wurtzite AlN [P63mc], Ga on Al's site next to Si on Al's site, charge +1, C1 symmetry, atom: the defect's Si, with 4 N as neighbours by r2SCAN meta-GGA -> single-atom spring constant k_max along the stiffest direction with all other atoms clamped 32.1 eV/Å², self-force constant along the middle principal axis with the rest of the lattice frozen 31.7 eV/Å², on-site force constant along the softest direction (all other atoms fixed) 29.8 eV/Å²
4H-SiC [P63mc], B on Si's site next to Mg on Si's site, 4H polytype, charge 0, C1 symmetry, atom: the defect's B, with 4 C as neighbours by r2SCAN meta-GGA (remark: the ground state's spin is unsure) -> single-atom spring constant k_max along the stiffest direction with all other atoms clamped 17.8 eV/Å², self-force constant along the middle principal axis with the rest of the lattice frozen 15.2 eV/Å², on-site force constant along the softest direction (all other atoms fixed) 11.3 eV/Å²